First-principles data

Within HSE06+SOC, electrons in Sr3GeO5 in #130 is found to have a highest power factor over relaxation time (300 K) of 2.6 ×10¹⁰ W/(m K² s), a highest power factor over relaxation time (600 K) of 7.2 ×10¹⁰ W/(m K² s) and a highest power factor over relaxation time (900 K) of 13 ×10¹⁰ W/(m K² s).
Within r²SCAN, CdBe2Se3 in Fdd2 is found to have a largest Pockels coefficient of 1.36 pm/V, a largest n3r of 19.7 pm/V and a largest n3r over the permittivity along the field of 2.22 pm/V.
Rb3P6N11 in P4132 was studied in r²SCAN, where its mean longitudinal polar phonon equals 51 meV.
Within r²SCAN, La6WO12 in #148 (T/K = 300) is found to have a frequency below which heat is carried in 100 nm grains (50%) of 60 cm-1 and a frequency below which heat is carried in 100 nm grains (90%) of 161 cm-1.
BaPd2P2 in #123 was studied in r²SCAN, where its highest phonon energy equals 46 meV.
Within r²SCAN+rVV10, Ba8SrSb6 in R-3 (at 300 K) is found to have a lattice thermal conductivity within one 100 nm grain (a) of 0.73 W/(m K), a lattice thermal conductivity within one 100 nm grain (b) of 0.73 W/(m K) and a lattice thermal conductivity within one 100 nm grain (c) of 0.70 W/(m K).
Within r²SCAN and r²SCAN+rVV10, Cd4TeSe3 in P-43m is found to have a largest Pockels coefficient of 4.80 pm/V, a largest n3r of 86.3 pm/V, a largest n3r over the permittivity along the field of 8.48 pm/V and a refractive index of 2.62.
Ag2HgSiSe2S2 in #5 was studied in r²SCAN (remark: without LO-TO splitting), where its highest zone-center phonon frequency equals 503 cm⁻¹.
Within r²SCAN+SOC, holes in Rb3TlO3 in #14 (remark: The holes are so heavy that they may hop rather than move in bands, which the calculation assumes) is found to have a Seebeck coefficient at 600 K (doping 1e+18 per cm³) of 846 μV/K, a Seebeck coefficient at 600 K (doping 1e+19 per cm³) of 648 μV/K, a Seebeck coefficient at 600 K (doping 1e+20 per cm³) of 450 μV/K and a Seebeck coefficient at 600 K (doping 1e+21 per cm³) of 252 μV/K.
Within HSE, BiNiSbO6 in P42nm is found to have an electronic permittivity of 4.97, a refractive index of 2.23, a birefringence of 0.112, a reflectance below the gap of 0.145 and an electronic polarisability of 14.5 Å³ per formula unit.
Electrons in Bi3SbO7 in P-1 was studied in HSE06+SOC, where its Seebeck coefficient at 600 K (doping 1e+18 per cm³) equals -640 μV/K, its Seebeck coefficient at 600 K (doping 1e+19 per cm³) equals -442 μV/K, its Seebeck coefficient at 600 K (doping 1e+20 per cm³) equals -249 μV/K and its Seebeck coefficient at 600 K (doping 1e+21 per cm³) equals -85 μV/K.
Within r²SCAN+rVV10, BiAs2S4 in #1 (T/K = 300) is found to have a median free path (heat carriers) of 17 nm, a median speed (heat carriers) of 1.5 km/s and a median lifetime (heat carriers) of 10 ps.
NaSiBO4 in #173 was studied in r²SCAN (remark: signs depend on the cell's orientation), where its piezoelectric stress coefficient (e14) equals 0.08 C/m², its piezoelectric stress coefficient (e15) equals 0.08 C/m², its piezoelectric stress coefficient (e31) equals 0.05 C/m² and its piezoelectric stress coefficient (e33) equals -0.50 C/m².
KHC4O4Cl2 in P1 was studied in r²SCAN, where its strongest infrared line equals 1233 cm-1, its strongest infrared line's intensity equals 2926 km/mol, its total infrared intensity equals 12400 km/mol and its highest polar longitudinal frequency equals 2132 cm-1.
Within HSE06+SOC, Ca6Ge2NF in #225 is found to have a undoped Seebeck coefficient with scattering by density of states (300 K) of 34 μV/K, a undoped Seebeck coefficient with scattering by density of states (600 K) of -20 μV/K and a undoped Seebeck coefficient with scattering by density of states (900 K) of -35 μV/K.
Within r²SCAN, HgCd3O4 in #31 (T/K = 300) is found to have a frequency below which heat is carried in 100 nm grains (50%) of 70 cm-1 and a frequency below which heat is carried in 100 nm grains (90%) of 152 cm-1.
Within r²SCAN, BaCaSn in #62 (T/K = 300) is found to have a frequency below which heat is carried in 100 nm grains (50%) of 42 cm-1 and a frequency below which heat is carried in 100 nm grains (90%) of 77 cm-1.
Sr2InTaO6 in #12 was studied in r²SCAN, where its highest polar longitudinal frequency equals 742 cm-1.
Within PBEsol on HSE06 bands+SOC, holes in hexagonal ZnTe in #186 is found to have a highest phonon energy of 26 meV.
Within HSE06+SOC, holes in CaGeO3 wollastonite (remark: The holes are so heavy that they may hop rather than move in bands, which the calculation assumes) is found to have a Seebeck coefficient at 300 K (doping 1e+18 per cm³) of 729 μV/K, a Seebeck coefficient at 300 K (doping 1e+19 per cm³) of 531 μV/K, a Seebeck coefficient at 300 K (doping 1e+20 per cm³) of 332 μV/K and a Seebeck coefficient at 300 K (doping 1e+21 per cm³) of 132 μV/K.
Within HSE, electrons in Cs3TbF6 in #225 is found to have a highest power factor over relaxation time (300 K) of 2.9 ×10¹⁰ W/(m K² s), a highest power factor over relaxation time (600 K) of 8.0 ×10¹⁰ W/(m K² s) and a highest power factor over relaxation time (900 K) of 14 ×10¹⁰ W/(m K² s).
Within r²SCAN+U, Ca3Mn2O7 in #36 (T/K = 300) is found to have a frequency below which heat is carried in 100 nm grains (50%) of 87 cm-1 and a frequency below which heat is carried in 100 nm grains (90%) of 359 cm-1.
Holes in Ag3Sc3TiS8 in R-3m was studied in r²SCAN+SOC (remark: The undoped crystal's own electrons and holes change the coefficient by 10 μV/K or more up to 10¹⁹ per cm³ at 900 K, and the second set's often at heavier doping and lower temperature too. Those values hang on the gap, and on giving electrons and holes the same relaxation time. r2SCAN usually makes a gap too narrow. HSE06 gives these bands a gap of 1.61 eV), where its Seebeck coefficient at 900 K (doping 1e+18 per cm³) equals 432 μV/K, its Seebeck coefficient at 900 K (doping 1e+19 per cm³) equals 517 μV/K, its Seebeck coefficient at 900 K (doping 1e+20 per cm³) equals 347 μV/K and its Seebeck coefficient at 900 K (doping 1e+21 per cm³) equals 152 μV/K.
ScV2O6 in #8 was studied in r²SCAN+U and HSE06, where its elastic constant (C46) equals -24.7 GPa.